Relaxed structures from a DFT study of Cl at the coincidence interface of Cu(111) with O-terminated α-Al2O3(0001)

They can include metastable forms and reference structures, such as a clean host or a free molecule. Learned potentials proposed many of the starting structures, and made any amorphous part.

A slab (Al32ClCu90O60), relaxed in r2SCAN with the first 33 atoms held:
183
Lattice="8.8491 2.1896 0 -6.3208 6.5688 0 0 0 36.83" pbc="T T F"
Al 1.896 1.819 15.084
Al 6.302 2.927 15.069
Al -1.266 5.081 15.069
Al 3.181 6.208 15.069
Al -0.605 2.545 15.293
Al 3.775 3.622 15.293
Al -3.803 5.859 15.293
Al 0.632 6.928 15.314
O 2.903 0.744 16.211
O 0.462 1.484 16.211
O 2.323 3.228 16.211
O 4.885 2.6 16.274
O -0.275 4.017 16.274
O 6.787 4.305 16.273
O -2.702 4.812 16.273
O 4.131 5.099 16.273
O 3.607 7.599 16.274
O 7.2 1.836 16.356
O 1.787 5.976 16.356
O -0.77 6.404 16.356
Cu 5.689 5.469 17.374
Cu 0.541 5.309 17.663
Cu 2.08 7.659 17.663
Cu -0.724 7.817 17.663
Cu 7.022 3.241 17.867
Cu 3.093 5.428 17.867
Cu -1.898 5.547 17.867
Cu 0.682 1.07 17.967
Cu 3.152 1.141 17.967
Cu -0.692 3.242 17.968
Cu 1.855 3.245 17.967
Cu 4.423 3.349 17.968
Cu -4.363 5.435 17.968
O -3.719 4.333 6.499
O 4.138 5.761 7.093
O -0.112 5.979 7.246
O 0.677 1.385 7.349
O -0.789 3.369 7.272
O 3.117 3.21 7.376
O 1.299 5.551 7.426
O -4.463 6.941 7.357
O 0.824 8.275 7.449
O -1.96 2.461 7.487
O 4.543 2.614 7.468
O -2.944 5.09 7.49
Al 6.335 3.031 8.122
Al 2.839 6.122 8.247
Al 2.048 1.953 8.284
Al -1.262 4.922 8.252
Al 0.493 7.05 8.675
Al -0.567 2.43 8.819
Al -3.872 5.898 8.85
Al 3.883 3.585 8.968
O 0.989 2.91 9.517
O -2.222 6.159 9.515
O 2.163 7.228 9.519
O 5.42 4.006 9.583
O 2.784 4.835 9.562
O 4.499 6.566 9.632
O 5.854 1.594 9.675
O 3.26 2.112 9.691
O 7.698 3.22 9.66
O -1.606 3.739 9.666
O 0.093 5.468 9.655
O 1.493 0.487 9.776
Al -3.138 3.328 10.53
Al 1.254 4.404 10.527
Al -1.887 7.624 10.58
Al 2.509 8.733 10.559
Al 6.323 2.909 10.941
Al -1.232 5.105 10.945
Al 3.185 6.213 10.945
Al 1.89 1.796 11.012
O -2.187 2.271 11.835
O 4.815 2.453 11.843
O 2.251 3.375 11.804
O -0.086 4.032 11.837
O -2.766 4.653 11.817
O 4.327 5.122 11.806
O 1.669 5.741 11.812
O 1.156 8.4 11.842
O 0.368 1.359 11.855
O -0.919 6.632 11.86
O -3.247 7.306 11.862
O 3.488 7.73 11.853
Al -0.641 2.555 12.737
Al 3.795 3.647 12.731
Al -3.796 5.828 12.739
Al 0.637 6.923 12.738
Al 8.843 2.192 13.208
Al 1.269 4.367 13.193
Al 5.692 5.463 13.181
Al -1.899 7.656 13.216
O 3.371 2.294 14.024
O 0.75 2.866 14.025
O -1.606 3.583 14.047
O -4.197 4.47 14.043
O 2.824 4.699 14.038
O -4.758 6.869 14.027
O -1.065 1.185 14.055
O 5.17 3.974 14.052
O 0.236 5.565 14.072
O -2.396 6.144 14.059
O 2.011 7.261 14.08
O -0.345 7.955 14.082
Cu 0.633 6.927 19.709
Cu -1.929 2.523 19.892
Cu 5.697 2.53 19.9
Cu 8.221 2.516 19.905
Cu -3.12 4.722 19.894
Cu -0.618 4.753 19.9
Cu 1.868 4.753 19.906
Cu 4.42 4.78 19.892
Cu -1.867 6.945 19.906
Cu 3.142 6.93 19.897
Cu 0.619 2.538 19.977
Cu 3.16 2.566 19.977
Cu -4.407 6.921 19.977
Cu 6.944 1.796 21.944
Cu -0.612 6.194 21.948
Cu 1.884 6.212 21.943
Cu -0.648 1.799 21.985
Cu 1.897 1.814 22.019
Cu 4.427 1.808 21.987
Cu -1.883 3.991 21.958
Cu 0.636 4.008 21.99
Cu 3.155 4.026 21.985
Cu 5.675 4.002 21.955
Cu -5.692 6.191 21.986
Cu -3.138 6.184 21.986
Cu 4.43 6.207 21.954
Cu 0.624 1.081 24.046
Cu 3.162 1.066 24.049
Cu -0.624 3.27 24.043
Cu 4.423 3.267 24.029
Cu 6.939 3.27 24.028
Cu -1.886 5.449 24.033
Cu -4.431 5.462 24.036
Cu 0.638 5.466 24.04
Cu 3.155 5.476 24.022
Cu 5.686 5.463 24.016
Cu -0.636 7.643 24.042
Cu 1.881 7.658 24.036
Cu 1.903 3.275 24.052
Cu 0.654 2.536 26.108
Cu 3.176 2.503 26.088
Cu 5.696 2.538 26.107
Cu -1.898 2.561 26.08
Cu 8.204 2.561 26.101
Cu -3.19 4.729 26.087
Cu -0.628 4.737 26.112
Cu 1.906 4.72 26.104
Cu 4.421 4.715 26.067
Cu -4.441 6.913 26.106
Cu -1.901 6.896 26.116
Cu 0.626 6.923 26.118
Cu 3.126 6.924 26.093
Cu -0.631 1.9 28.144
Cu 3.199 3.869 28.124
Cu 0.618 3.986 28.148
Cu 5.727 4.034 28.142
Cu -1.977 4.085 28.132
Cu 4.314 6.127 28.108
Cu 1.942 1.771 28.198
Cu 4.511 1.776 28.183
Cu 7.007 1.836 28.19
Cu 1.864 6.107 28.177
Cu -5.731 6.191 28.157
Cu -3.219 6.181 28.179
Cu -0.619 6.215 28.198
Cu 0.946 2.708 30.207
Cu 8.025 3.005 30.222
Cu 2.989 4.855 30.222
Cu 0.506 5.275 30.214
Cu -1.97 5.811 30.198
Cu -4.559 6.769 30.214
Cu 2.39 7.224 30.227
Cu 3.355 2.219 30.258
Cu -1.429 3.292 30.269
Cu -3.841 4.246 30.31
Cu -0.247 7.711 30.283
Cu 5.426 3.902 30.471
Cl 4.914 2.243 32.022

A slab (Al32ClCu90O60), relaxed in r2SCAN with the first 33 atoms held:
183
Lattice="8.8491 2.1896 0 -6.3208 6.5688 0 0 0 36.83" pbc="T T F"
Al 1.896 1.819 15.084
Al 6.302 2.927 15.069
Al -1.266 5.081 15.069
Al 3.181 6.208 15.069
Al -0.605 2.545 15.293
Al 3.775 3.622 15.293
Al -3.803 5.859 15.293
Al 0.632 6.928 15.314
O 2.903 0.744 16.211
O 0.462 1.484 16.211
O 2.323 3.228 16.211
O 4.885 2.6 16.274
O -0.275 4.017 16.274
O 6.787 4.305 16.273
O -2.702 4.812 16.273
O 4.131 5.099 16.273
O 3.607 7.599 16.274
O 7.2 1.836 16.356
O 1.787 5.976 16.356
O -0.77 6.404 16.356
Cu 5.689 5.469 17.374
Cu 0.541 5.309 17.663
Cu 2.08 7.659 17.663
Cu -0.724 7.817 17.663
Cu 7.022 3.241 17.867
Cu 3.093 5.428 17.867
Cu -1.898 5.547 17.867
Cu 0.682 1.07 17.967
Cu 3.152 1.141 17.967
Cu -0.692 3.242 17.968
Cu 1.855 3.245 17.967
Cu 4.423 3.349 17.968
Cu -4.363 5.435 17.968
O -3.718 4.335 6.497
O 4.137 5.766 7.088
O -0.11 5.978 7.246
O 0.677 1.387 7.348
O -0.79 3.369 7.272
O 3.117 3.211 7.376
O 1.3 5.55 7.428
O -4.464 6.942 7.357
O 0.825 8.274 7.449
O -1.961 2.461 7.488
O 4.543 2.614 7.468
O -2.944 5.091 7.489
Al 6.335 3.03 8.122
Al 2.841 6.123 8.248
Al 2.047 1.953 8.284
Al -1.262 4.923 8.252
Al 0.494 7.05 8.675
Al -0.567 2.43 8.819
Al -3.872 5.899 8.849
Al 3.883 3.585 8.969
O 0.989 2.911 9.516
O -2.222 6.159 9.515
O 2.163 7.228 9.519
O 5.421 4.006 9.583
O 2.784 4.835 9.562
O 4.498 6.565 9.631
O 5.855 1.594 9.674
O 3.26 2.112 9.691
O 7.698 3.22 9.659
O -1.607 3.739 9.665
O 0.093 5.468 9.655
O 1.492 0.488 9.776
Al -3.138 3.328 10.53
Al 1.254 4.404 10.527
Al -1.887 7.624 10.58
Al 2.509 8.733 10.559
Al 6.323 2.909 10.941
Al -1.232 5.105 10.945
Al 3.184 6.214 10.945
Al 1.89 1.796 11.012
O -2.187 2.272 11.835
O 4.815 2.453 11.843
O 2.251 3.375 11.804
O -0.086 4.031 11.837
O -2.766 4.653 11.816
O 4.327 5.122 11.806
O 1.668 5.741 11.812
O 1.156 8.4 11.841
O 0.368 1.359 11.855
O -0.919 6.632 11.86
O -3.247 7.306 11.862
O 3.488 7.73 11.852
Al -0.641 2.555 12.737
Al 3.795 3.647 12.731
Al -3.796 5.828 12.739
Al 0.637 6.923 12.738
Al 8.843 2.192 13.208
Al 1.269 4.367 13.193
Al 5.692 5.463 13.181
Al -1.899 7.656 13.215
O 3.371 2.294 14.024
O 0.75 2.866 14.025
O -1.606 3.583 14.047
O -4.197 4.47 14.043
O 2.824 4.699 14.038
O -4.758 6.869 14.027
O -1.065 1.185 14.055
O 5.17 3.974 14.052
O 0.236 5.565 14.072
O -2.396 6.144 14.059
O 2.011 7.26 14.08
O -0.345 7.955 14.081
Cu 0.632 6.926 19.704
Cu -1.931 2.522 19.891
Cu 5.695 2.529 19.9
Cu 8.218 2.514 19.905
Cu -3.121 4.721 19.892
Cu -0.62 4.753 19.901
Cu 1.866 4.753 19.906
Cu 4.419 4.779 19.892
Cu -1.867 6.945 19.906
Cu 3.141 6.93 19.9
Cu 0.618 2.538 19.978
Cu 3.159 2.565 19.978
Cu -4.409 6.92 19.978
Cu 6.941 1.792 21.943
Cu -0.612 6.194 21.944
Cu 1.883 6.21 21.945
Cu -0.652 1.796 21.985
Cu 1.894 1.812 22.017
Cu 4.425 1.808 21.991
Cu -1.889 3.989 21.955
Cu 0.633 4.008 21.991
Cu 3.153 4.025 21.986
Cu 5.671 4 21.955
Cu -5.696 6.191 21.989
Cu -3.14 6.184 21.985
Cu 4.429 6.206 21.955
Cu -0.633 3.271 24.033
Cu 4.417 3.263 24.034
Cu 6.932 3.262 24.028
Cu -1.889 5.45 24.027
Cu -4.435 5.463 24.033
Cu 0.639 5.465 24.04
Cu 3.155 5.474 24.027
Cu 5.683 5.458 24.018
Cu -0.64 7.633 24.041
Cu 1.878 7.657 24.04
Cu 0.616 1.084 24.05
Cu 3.154 1.069 24.05
Cu 1.898 3.274 24.051
Cu 3.158 2.512 26.104
Cu 5.681 2.513 26.1
Cu -1.889 2.551 26.073
Cu 0.637 2.551 26.105
Cu 8.201 2.559 26.114
Cu -3.192 4.731 26.073
Cu -0.624 4.737 26.101
Cu 1.911 4.716 26.114
Cu 4.421 4.701 26.073
Cu -4.457 6.918 26.103
Cu -1.924 6.897 26.113
Cu 0.622 6.913 26.116
Cu 3.131 6.922 26.1
Cu 5.785 3.986 28.098
Cu -1.958 4.083 28.098
Cu 4.356 6.087 28.098
Cu 1.881 1.798 28.197
Cu 4.43 1.781 28.187
Cu 6.996 1.804 28.166
Cu -0.591 1.898 28.182
Cu 3.21 3.892 28.181
Cu 0.626 4.015 28.188
Cu 1.857 6.123 28.165
Cu -5.731 6.167 28.186
Cu -3.29 6.175 28.177
Cu -0.683 6.227 28.166
Cu 7.46 3.167 30.209
Cu 2.78 5.021 30.214
Cu 0.319 5.413 30.213
Cu -2.111 5.95 30.213
Cu 2.041 7.403 30.21
Cu -0.536 7.89 30.209
Cu 3.32 2.312 30.258
Cu 0.703 2.796 30.262
Cu -1.71 3.44 30.324
Cu 5.082 4.076 30.317
Cu -4.092 4.441 30.327
Cu -4.72 6.853 30.258
Cl 1.872 1.79 32.029

A slab (Al32ClCu89O60), relaxed in r2SCAN with the first 33 atoms held:
182
Lattice="8.8491 2.1896 0 -6.3208 6.5688 0 0 0 36.83" pbc="T T F"
Al 1.896 1.819 15.084
Al 6.302 2.927 15.069
Al -1.266 5.081 15.069
Al 3.181 6.208 15.069
Al -0.605 2.545 15.293
Al 3.775 3.622 15.293
Al -3.803 5.859 15.293
Al 0.632 6.928 15.314
O 2.903 0.744 16.211
O 0.462 1.484 16.211
O 2.323 3.228 16.211
O 4.885 2.6 16.274
O -0.275 4.017 16.274
O 6.787 4.305 16.273
O -2.702 4.812 16.273
O 4.131 5.099 16.273
O 3.607 7.599 16.274
O 7.2 1.836 16.356
O 1.787 5.976 16.356
O -0.77 6.404 16.356
Cu 5.689 5.469 17.374
Cu 0.541 5.309 17.663
Cu 2.08 7.659 17.663
Cu -0.724 7.817 17.663
Cu 7.022 3.241 17.867
Cu 3.093 5.428 17.867
Cu -1.898 5.547 17.867
Cu 0.682 1.07 17.967
Cu 3.152 1.141 17.967
Cu -0.692 3.242 17.968
Cu 1.855 3.245 17.967
Cu 4.423 3.349 17.968
Cu -4.363 5.435 17.968
O -3.718 4.334 6.498
O 4.138 5.764 7.09
O -0.111 5.979 7.245
O 0.677 1.385 7.349
O -0.789 3.369 7.272
O 3.117 3.211 7.376
O 1.3 5.551 7.427
O -4.463 6.942 7.357
O 0.825 8.274 7.449
O -1.96 2.46 7.487
O 4.543 2.614 7.468
O -2.943 5.09 7.489
Al 6.335 3.03 8.122
Al 2.841 6.123 8.248
Al 2.048 1.954 8.284
Al -1.262 4.922 8.252
Al 0.494 7.05 8.675
Al -0.567 2.43 8.819
Al -3.872 5.899 8.849
Al 3.883 3.585 8.969
O 0.989 2.91 9.516
O -2.222 6.159 9.515
O 2.163 7.228 9.52
O 5.421 4.006 9.583
O 2.784 4.835 9.562
O 4.498 6.565 9.631
O 5.855 1.594 9.674
O 3.26 2.112 9.69
O 7.699 3.22 9.66
O -1.606 3.739 9.665
O 0.093 5.467 9.655
O 1.492 0.487 9.776
Al -3.138 3.328 10.529
Al 1.254 4.404 10.527
Al -1.887 7.624 10.58
Al 2.509 8.733 10.559
Al 6.323 2.909 10.941
Al -1.232 5.105 10.945
Al 3.184 6.214 10.945
Al 1.89 1.796 11.012
O -2.187 2.271 11.835
O 4.815 2.453 11.843
O 2.251 3.375 11.804
O -0.086 4.031 11.837
O -2.766 4.653 11.816
O 4.327 5.122 11.806
O 1.668 5.741 11.813
O 1.156 8.4 11.842
O 0.368 1.359 11.855
O -0.919 6.632 11.86
O -3.247 7.306 11.862
O 3.488 7.73 11.853
Al -0.641 2.555 12.737
Al 3.795 3.647 12.731
Al -3.795 5.828 12.739
Al 0.637 6.923 12.738
Al 8.843 2.192 13.208
Al 1.269 4.367 13.193
Al 5.692 5.463 13.181
Al -1.899 7.656 13.216
O 3.371 2.294 14.024
O 0.75 2.866 14.025
O -1.606 3.583 14.047
O -4.197 4.47 14.043
O 2.824 4.699 14.038
O -4.758 6.869 14.027
O -1.065 1.185 14.055
O 5.17 3.974 14.052
O 0.236 5.565 14.072
O -2.396 6.144 14.059
O 2.011 7.26 14.08
O -0.345 7.955 14.082
Cu 0.631 6.927 19.706
Cu -1.93 2.523 19.893
Cu 5.695 2.529 19.898
Cu 8.218 2.515 19.904
Cu -3.12 4.722 19.893
Cu -0.619 4.753 19.9
Cu 1.866 4.753 19.906
Cu 4.419 4.781 19.893
Cu -1.868 6.946 19.906
Cu 3.141 6.931 19.901
Cu 0.619 2.539 19.978
Cu 3.157 2.567 19.976
Cu -4.408 6.921 19.978
Cu 6.942 1.797 21.94
Cu -0.613 6.196 21.944
Cu 1.881 6.211 21.943
Cu -0.649 1.798 21.984
Cu 1.897 1.818 22.021
Cu 4.424 1.814 21.988
Cu -1.888 3.992 21.957
Cu 0.632 4.01 21.992
Cu 3.153 4.029 21.986
Cu 5.673 4.003 21.953
Cu -5.696 6.196 21.988
Cu -3.139 6.186 21.985
Cu 4.429 6.21 21.957
Cu -0.623 3.269 24.029
Cu 4.417 3.269 24.033
Cu 6.942 3.262 24.023
Cu -1.893 5.449 24.033
Cu -4.433 5.466 24.037
Cu 0.633 5.463 24.047
Cu 3.144 5.482 24.02
Cu 5.68 5.462 24.019
Cu -0.638 7.627 24.028
Cu 1.883 7.655 24.036
Cu 0.629 1.085 24.051
Cu 3.162 1.069 24.053
Cu 1.901 3.274 24.057
Cu 5.689 2.483 26.048
Cu -1.872 2.572 26.039
Cu 4.366 4.741 26.047
Cu 0.639 2.546 26.121
Cu 3.164 2.516 26.113
Cu 8.226 2.55 26.103
Cu -3.189 4.732 26.095
Cu -0.64 4.733 26.113
Cu 1.889 4.722 26.121
Cu -4.432 6.918 26.103
Cu -1.903 6.896 26.117
Cu 0.637 6.917 26.12
Cu 3.139 6.927 26.108
Cl 5.781 3.952 28.125
Cu 4.448 1.682 28.212
Cu 1.935 1.788 28.188
Cu 7.085 1.758 28.219
Cu -0.544 1.909 28.211
Cu 3.062 3.903 28.202
Cu 0.565 4.039 28.193
Cu -1.947 4.139 28.192
Cu 1.899 6.127 28.198
Cu -5.69 6.242 28.182
Cu -3.232 6.156 28.189
Cu -0.593 6.222 28.188
Cu 4.297 6.192 28.175
Cu 1.232 2.93 30.236
Cu 0.6 5.495 30.233
Cu -1.924 6.272 30.228
Cu -4.463 6.959 30.237
Cu 2.436 7.353 30.232
Cu 3.656 2.384 30.34
Cu -3.627 4.454 30.312
Cu 3.205 4.974 30.314
Cu -0.725 0.983 30.394
Cu -1.172 3.548 30.358
Cu -0.205 8.055 30.377
Cu 5.646 4.079 30.59
